SrSiO3 [Pm-3m] by DD-r2SCANH => calculated widest gap near the Fermi level 6.300 eV, calculated gap between filled and empty levels 6.300 eV
W2MoCrN4 [P-6m2, No. 187] by HSEsol => density of states within about 0.2 eV of the Fermi level 0.391 states/eV per atom
M-type GdTaO4 [C2/c, No. 15], point defect Se_Ta, substitution level 1/4 by DFT (PBEsol) => net spin moment of the cell 29 μB, largest spin moment on one atom 6.881 μB
AlN [Fm-3m, No. 225], point defect Ag_Al, substitution level 1/27 by HSE06 hybrid DFT => calculated widest gap near the Fermi level 3.679 eV, calculated gap between filled and empty levels 1.142 eV, net spin moment of the cell 2 μB, largest spin moment on one atom 0.706 μB; vs lab value: undoped AlN (hexagonal, P63mc): band gap = 6.0 eV
Rb2NbO3F [I4mm], (100) surface, 8.0 Å film by r2SCAN meta-GGA => surface energy 0.53 J/m²
Ba2Rh (101) surface [P4_2/mnm, No. 136], film 7.7 angstroms in thickness by r2SCAN+SOC => surface energy 0.42 J/m²
marcasite-type RuN2 (100) surface, film 6.1 angstroms in thickness by DFT (PBEsol) => work function 4.83 eV
MgSc3N [P1], neutral Sc vacancy (site 2 of 6), 30-atom cell by v2-sregTM => density of states within about 0.4 eV of the Fermi level 0.983 states/eV per atom
ScAgSn2Se4 [P2/m, No. 10], point defect Au_Ag, substitution level 1/4 by DFT-LDA (remark: doubtful: the cells may differ in a second way, such as a distortion that only some of them made, so their differences needn't come from the stated change) => calculated widest gap near the Fermi level 0.352 eV, calculated gap between filled and empty levels 0.352 eV
Co2AlSi (110) surface [Fm-3m, No. 225], film 7.9 angstroms in thickness by DFT-LDA => work function 5.08 eV
CaMgSn6 [P4/mmm, No. 123], point defect V_Ca^0, 32-atom supercell by DFT-LDA => density of states within about 0.4 eV of the Fermi level 0.467 states/eV per atom
Y2CrFe3Co2C2 [Fmmm] by DFT (PBEsol) => mean distance from Cr to its 2 nearest neighbours 1.995 Å
BaPtAl2 (001) surface [Cmcm, No. 63], film 3.7 angstroms in thickness by HSE06 hybrid DFT (remark: doubtful) => work function 3.10 eV
Mg2Cd2SeTe3 [Amm2, No. 38] by PET-OMAD-S+D3(BJ) (machine-learned potential) => volume 30.8 Å³ per atom
GaAl2As3 [P3m1], Ge substituting for As (next to 1 Al and 3 Ga), 1 in 12 by r2SCAN meta-GGA (remark: doubtful: the moment doesn't fit the electron count, so bands are partly filled on this k-mesh) => net spin moment of the cell 0.548 μB, largest spin moment on one atom 0.103 μB
LuInTeSe [Cm, No. 8] by DFT (PBEsol) => volume 29.3 Å³ per atom
Mg2GeSi2O8 (001) surface [C2/m, No. 12], film 7.6 angstroms in thickness by r2SCAN meta-GGA => mean distance to the nearest neighbour 1.710 Å, distance between the film's outermost nuclei 6.893 Å, shortest distance between two atoms 1.562 Å
Zr2PdAu [P4/mmm, No. 123], point defect Au_Pd^0, 32-atom supercell by PBEsol+DMFT => largest lasting moment of a d shell in the paramagnet 0.023 μB, largest instantaneous moment of a d shell 0.774 μB
Co5Se8 [I-4m2, No. 119], point defect O_i^0, 26-atom supercell, Co-rich conditions by r2SCAN+rVV10 (remark: doubtful: it includes the strain energy of another functional's geometry) => formation energy 0.08 eV
Tl5Cl3Br2 (010) surface [C2/m, No. 12], film 8.8 angstroms in thickness by vdW-DF2 => ionization energy 5.87 eV
MgZrTiO5 [C2/m] by HSE06 hybrid DFT => calculated band gap 4.67 eV
Na2LiTlCl6 [R3, No. 146], point defect Na_Tl^0, 40-atom supercell by r2SCAN meta-GGA => net spin moment of the cell 2 μB, largest spin moment on one atom 0.460 μB
HfPdGe [P6_3mc, No. 186], point defect Sn_Ge, substitution level 1/12 by r2SCAN meta-GGA => density of states within about 0.4 eV of the Fermi level 0.238 states/eV per atom
γ-GeSe [P6_3mc, No. 186], point defect Sn_Ge (site 1 of 2), substitution level 1/16 by HSE06 hybrid DFT (remark: doubtful: it includes the strain energy of another functional's geometry) => substitution energy -0.15 eV
KNaBi2Ti4O12 [Amm2, No. 38], point defect Ge_Bi (site 2 of 2), substitution level 1/4 by PBEsol+SOC => net spin moment of the cell 0.998 μB, largest spin moment on one atom 0.314 μB, largest orbital moment on one atom, in size 0.001 μB
HfSnPtSe6 [Cm, No. 8], 2D sheet, 2-layer by DFT (PBEsol) => calculated band gap 0.77 eV
Fr4OCl2 (100) surface [I4/mmm, No. 139], film 5.8 angstroms in thickness by DFT (PBEsol) => surface energy 0.05 J/m²
Ge2TeSe [P4/mmm, No. 123] by r2SCAN+rVV10 (remark: doubtful) => energy of mixing from GeTe and GeSe in the Fm-3m structure 35.02 meV/atom
CdInSbS (11-20) surface [R3m, No. 160], film 6.6 angstroms in thickness by HSE06 hybrid DFT => calculated smallest direct gap 1.805 eV
La5Ga4Al [P4/mmm], (101) surface, 14.6 Å film by DFT (PBEsol) => density of states within about 0.2 eV of the Fermi level 0.722 states/eV per atom
TaW2Mo [Fm-3m, No. 225] by r2SCAN meta-GGA => volume 16.2 Å³ per atom
CsCN4O2 [P-1, No. 2] by HSE12 => calculated smallest direct gap 3.023 eV